## CsCl-type KH (space group Pm-3m), -1.2% biaxial strain in the (001) plane
DFT-LDA results
remark: without LO-TO splitting
highest Γ-point phonon frequency: 513 1/cm

## P2S3 (space group Pmn2_1)
optB88-vdW results
theoretical bandgap: 2.19 eV

## cesium lanthanum molybdenum oxide CsLaMo2O8 (space group P-3m1)
r2SCAN meta-GGA results
remark: doubtful: two programs disagree under PBEsol
theoretical bandgap: 4.61 eV

## Ti3S5Se (space group Cm)
r2SCAN meta-GGA results
remark: doubtful: it includes the strain energy of another functional's geometry
ΔEf: -1.49 eV atom⁻¹

## intermetallic BaSr3Zn2 (space group P4mm)
AM05 results
volume: 37.1 A^3/atom

## CdInAsS (space group R3m)
DFT (PBEsol) results
ΔEf: -0.40 eV atom⁻¹

## intermetallic RbMg4Bi3 (space group P4/mmm)
r²SCAN+D4 results
CBM effective mass: 0.37 mₑ

## RuNi2Cu (space group P-6m2), +0.5% biaxial strain in the (11-20) plane
MN12-L results
density of states within about 0.2 eV of the Fermi energy: 0.883 states/eV per atom
⟨vF⟩: 3.844 10⁵ m/s

## intermetallic MgSc3Ru2 (space group P4/mmm)
HSE06 hybrid DFT results
volume: 18.9 A^3/atom

## magnesium zinc sulfide Mg2Zn5S7 (space group R3m)
DFT (PBEsol) results
ΔEf: -0.99 eV atom⁻¹

## cadmium mercury oxide CdHgO2 (space group P6_3/mmc)
PBEsol+U results
remark: without LO-TO splitting
highest Γ-point phonon frequency: 711 1/cm

## RbGaGeBrCl5 (space group P1)
DFT-LDA results
theoretical lowest direct band-gap energy E_dir: 2.803 eV